First-principles data

surface reaction Ni(CH₂CHCH₂)₂* + H* → Ni(CH₂CHCH₂)* + CH₃CHCH₂* on the Al-terminated NiAl(100) surface
functional: r²SCAN+rVV10//rev-vdW-DF2
remark: this method puts whole depositions too far uphill
reaction energy (each species adsorbed separately): -0.76 eV

near-interfacial oxygen vacancy in the HfO₂/Ge(001) system, 0.2 Å into the amorphous HfO2 from interface 2, the lower (001) face of Ge against HfO2, at a site bonded to 2 Ge + 1 Hf
functional: DFT-HSE06
remark: one site in one model; includes a wider rearrangement of the stack; the carrier is trapped on other atoms nearby; a lower structure may be missing; this method missed its lab check
effective correlation energy U (charge +1): -0.73 eV

a-In–Ga–Zn–O with cation ratio In:Ga:Zn = 1:2:1, O atom (neighbours Zn at 1.87 Å (which has 4 O), Ga at 1.90 Å (3 O), In at 2.04 Å (5 O); 3.27 Å from the defect) at an O vacancy (charge 0; the missing O was bonded to 2 Ga and 1 Zn; nearest metals Zn at 1.6 Å, Ga at 1.7 Å, Ga at 2.3 Å, Ga at 2.8 Å and Zn at 3.7 Å)
functional: DFT-r2SCAN
remark: not checked against measurements; a learned potential made the glass; with the core hole its sign may differ
initial-state O 1s binding-energy shift (relative to its element's mean in the defect-free film): -0.17 eV
initial-state O 1s binding-energy shift (relative to the same atom without the defect): -0.42 eV

substitutional vanadium on the silicon site in the vicinity of the polar-face 4H-SiC/SiO₂ interface, in 4H-SiC at a depth of 1.3 Å from its C-face (0001̄) interface with SiO₂ (no. 2), 4 C in the site's first shell
functional: TASK
remark: one site in one model
effective correlation energy U (charge 0): 1.10 eV

otherwise clean GaN(11-20), reaction N2H4(g) + H* → N2H3* + H2(g) (exchange with a surface group; the molecule's H atom bonds to the surface group's H atom, and the rest of the molecule stays on the surface) at a surface Ga atom, 1.14 nm² cell
functional: transition-state theory on rev-vdW-DF2//r²SCAN+rVV10
remark: not checked against measurements
log10 of the rate of crossing the barrier in s⁻¹ (from the gas at 1 Torr, per free site, 700 °C): 2.8
log10 of the rate of crossing the barrier in s⁻¹ (from the gas at 1 Torr, per free site, 900 °C): 2.6
log10 of the rate of crossing the barrier in s⁻¹ (from the gas at 1 Torr, per free site, 1100 °C): 2.5
log10 of the rate constant of crossing the barrier in s⁻¹ (from the adsorbed state, 700 °C): 5.3
log10 of the rate constant of crossing the barrier in s⁻¹ (from the adsorbed state, 900 °C): 6.6
log10 of the rate constant of crossing the barrier in s⁻¹ (from the adsorbed state, 1100 °C): 7.5

ZrN [Fm-3m], Os migration by the vacancy mechanism, on N's site, paired with a vacancy of N
functional: PBEsol on r²SCAN geometries
remark: not checked against measurements; activation energies built on it missed their lab check
migration barrier (in all three dimensions): 3.16 eV
top of the highest hop in which the guest moves (above the lowest guest-vacancy pair): 1.95 eV

(011̄2) InF₃ surface, ligand transfer F* + AlCl2(CH3) → Cl* + AlFCl(CH3), which hands Cl to a top In atom (originally bonded to 6 F), surface area of 1.17 nm² per cell
functional: HSE06-D3(BJ)//r²SCAN+rVV10
remark: not checked against measurements; the path is probably at a poor site
reaction energy (from the separated reactants to the separated products): -0.61 eV
reaction energy (from the separated reactants to the adsorbed products, before desorption): -1.94 eV
desorption energy of the gaseous product: 1.33 eV

fluorinated (110) face of rutile-phase SnO₂ carrying 9.3 fluorine atoms per square nanometer, ligand transfer F* + TiCl4 → Cl* + TiFCl3, which hands Cl to a top Sn atom (originally bonded to 5 O and 1 F), surface area of 1.29 nm² per cell
functional: transition-state theory on RPBE//r²SCAN+rVV10
remark: r2SCAN+rVV10 missed its lab check on barriers; a higher saddle may lie on the way; sensitive to the slab's thickness
log10 of the rate of crossing the barrier in s⁻¹ (from the gas at 1 Torr, per free site, 150 °C): -14.4
log10 of the rate of crossing the barrier in s⁻¹ (from the gas at 1 Torr, per free site, 250 °C): -11.6
log10 of the rate of crossing the barrier in s⁻¹ (from the gas at 1 Torr, per free site, 350 °C): -9.6

hydroxylated monoclinic ZrO₂(1̄11) surface carrying 4.5 bridging OH per nm², ordered monolayer of the silanetriol C4H12O3Si (O-H* + R-Si(OH)3 → O-Si(OH)2R* + H2O, R = butyl)
functional: BEEF-vdW on rev-vdW-DF2 geometries
remark: this kind of calculation missed its lab check; the silanes aren't cross-linked; at one density or more, includes a rearrangement of the surface; at one density or more, protons moved, so the layer isn't quite the equation's product
packing density with the lowest energy per molecule (out of 2.25 and 4.51): 2.25 molecules/nm²

solid Cr(C9H12O3)(CO)3 (C9H12O3 has SMILES COc1cc(OC)cc(OC)c1), molecular crystal, space group R3c, 2 formula units per primitive cell
functional: r²SCAN-D4//rev-vdW-DF2
remark: the same calculation in rev-vdW-DF2 missed its lab check on differences between like compounds; melting and decomposition are ignored; this method overstates metal-organics' vapor pressures, on average over tenfold
log10 of the vapor pressure in Pa (25 °C): -4.7
log10 of the vapor pressure in Pa (125 °C): 0.7
log10 of the vapor pressure in Pa (175 °C): 2.5
log10 of the vapor pressure in Pa (225 °C): 3.9
sublimation temperature at a vapor pressure of 1 Torr: 438 K

Al replacing Ni at the coincidence interface joining the Si-terminated (111) face of NiSi₂ to the Ti-terminated (111) face of TiN, on the most loosely packed Ni site, 0.88 nm²/solute, 7:12 matched surface cells, rotated 10.9°, TiN strained by -2.8%/-2.8%
functional: DFT-r2SCAN
remark: not checked against measurements; an idealized interface, with no sites tried inside the TiN
segregation energy from a substitutional site in bulk NiSi2 (negative if bound): -1.07 eV

rutile (titanium(IV) oxide), substitutional molybdenum on the titanium site, charge -1, spin 3/2, about D2h symmetry, nucleus: O with 3 Ti at 1.93 to 2.02 Å, 3.48 Å from the atom with the most spin, mean of 4 alike
functional: r²SCAN on HSE06 geometries
remark: the sign means little, as η is near 1
quadrupole coupling eQVzz/h of ¹⁷O: 1.31 MHz

orthorhombic titanium disilicide [Cmcm], V_Si–Ar complex, most favorable of the nonequivalent Si sites, Ar surrounded by 4 Ti and 8 Si atoms
functional: RPBE on rescaled r²SCAN geometries
remark: not checked against measurements; the lowest interstitial has a host atom off its site, which may take a high barrier to reach; the small cell strains the interstitial, raising its energy; includes the vacancy's move to another kind of site
binding energy of interstitial Ar to the vacancy (positive if they attract, without zero-point energy): 4.37 eV
binding energy of interstitial Ar to the vacancy (positive if they attract, with zero-point energy from r2SCAN): 4.38 eV

a-In–Ga–Zn–O with cation ratio In:Ga:Zn = 2:3:1, Ga atom (bonded to 5 O; 3.60 Å from the defect) at an O vacancy (charge +2; the missing O was bonded to 2 In and 2 Ga; nearest metals Ga at 2.2 Å, In at 2.4 Å, In at 2.5 Å, Ga at 3.0 Å and Ga at 3.3 Å)
functional: HSE06 on r²SCAN geometries
remark: such values missed their lab check; a learned potential made the glass
quadrupole coupling C_Q of ⁷¹Ga: 29.5 MHz

clean W(110), Cl atom (bonded to Zr, and to W of the surface; one of 3 alike) of intact adsorbed ZrCl4, surface concentration Γ = 0.88 nm⁻²
functional: RPBE ΔSCF on r²SCAN+rVV10 geometries
remark: not checked against measurements; partly dissociated, with a bond stretched by over 18%
core-level Cl 2p3/2 binding-energy shift (relative to Cl bonded to Zr in gaseous ZrCl4, after adding the adsorbate-free surface's work function): -2.26 eV

CoCp(CO)2 adsorbed on α-cristobalite SiO2(101) with 4.9 Si-CH3 per nm², associative (non-dissociative) adsorption at 0.61 nm⁻²
functional: r²SCAN+rVV10
net Bader charge on the adsorbate: 0.02 e
vacuum level shift on adsorption: 0.30 eV

monoclinic indium gallium zinc oxide [P2/m], gallium–lithium defect pair (Ga_Zn–Li_Zn), Ga and Zn ordered in rows, charge +1, spin 1/2, about C1 symmetry, nucleus: In with 6 O at 2.15 to 2.26 Å, 3.11 Å from the atom with the most spin
functional: DD-PBE0 on HSE06 geometries
remark: the isotropic part lacks core polarization
isotropic ¹¹⁵In hyperfine coupling a: -15.3 MHz
axial ¹¹⁵In hyperfine coupling b (A∥ = a + 2b): -0.54 MHz

aluminium nitride, boron–nitrogen defect pair (B_Al–Nᵢ), charge +2, Cs symmetry, atom: the defect's N, with 2 N and 1 B as neighbours
functional: DFT-r2SCAN
single-atom (Einstein) wavenumber (stiffest axis, with all other atoms held): 1090 cm-1
single-atom (Einstein) wavenumber (middle axis, with all other atoms held): 726 cm-1
single-atom (Einstein) wavenumber (softest axis, with all other atoms held): 374 cm-1

gas-phase reaction Ta(CH₃)₃Cl₂ + CH₃OH → Ta(CH₃O)(CH₃)₂Cl₂ + CH₄
functional: ωB97X-D3(BJ)
activation entropy at 298 K and 1 bar (from separated reactants, singlet path): -182.0 J/(mol K)
zero-point contribution to the activation enthalpy (from separated reactants, singlet path): 2.0 kJ/mol

gas-phase ligand-exchange reaction TaH₃I₂ + BH₃ → TaH₄I + BH₂I
functional: collision-limit rate theory on PW6B95-D3(BJ)//ωB97X-D3(BJ)
remark: not checked against measurements; no saddle was found, and the real rate may be far lower; the pair may be trapped as a complex
log10 of an upper bound on the rate constant in cm³ molecule⁻¹ s⁻¹ (100 °C, high-pressure limit): -25.6
log10 of an upper bound on the rate constant in cm³ molecule⁻¹ s⁻¹ (200 °C, high-pressure limit): -22.0
log10 of an upper bound on the rate constant in cm³ molecule⁻¹ s⁻¹ (300 °C, high-pressure limit): -19.6
log10 of an upper bound on the rate constant in cm³ molecule⁻¹ s⁻¹ (400 °C, high-pressure limit): -17.9

Zr [P63/mmc], Ti on Zr's site at the prismatic ⟨a⟩ edge dislocation, Burgers vector 1/3⟨11-20⟩, line along [0001], glide plane (1-100), one defect per 10.2 Å of line
functional: DFT-PBEsol
remark: the same calculation in r2SCAN missed its lab check in other metals
binding energy to the dislocation (positive if they attract): 0.17 eV

corundum (aluminium oxide), carbon–silicon defect pair (C_O–Si_Al), charge 0, C1 symmetry, atom: the defect's C, with 1 Si and 3 Al as neighbours
functional: DFT-r2SCAN
on-site force constant (stiffest axis, with all other atoms held): 37.3 eV/Å²
on-site force constant (middle axis, with all other atoms held): 25.7 eV/Å²
on-site force constant (softest axis, with all other atoms held): 13.5 eV/Å²

2H-WS2 [P63/mmc], C on S's site next to a vacancy of S, 2H polytype, at the measured lattice, charge -1, Cs but nearly C3v symmetry, local vibrational mode: the 3rd highest of 3
functional: DFT-r2SCAN
isotope shift of the harmonic wavenumber (¹³C in place of ¹²C at the defect's C): -18.7 cm-1

isolated Al adatom at a close-packed step edge of Rh(100)
functional: r²SCAN+rVV10
remark: this method missed its lab check on barriers; the program warned about an electronic state; the slab's magnetism may be an artefact
hopping barrier on the upper terrace: 1.040 eV
hopping barrier along the step's foot: 0.690 eV
barrier for descending the step by a hop, from its upper edge: 1.333 eV
Ehrlich-Schwoebel barrier by a hop (descent saddle less terrace saddle): 0.420 eV
barrier for descending the step by exchange, from its upper edge: 1.070 eV
Ehrlich-Schwoebel barrier by exchange (descent saddle less terrace saddle): 0.156 eV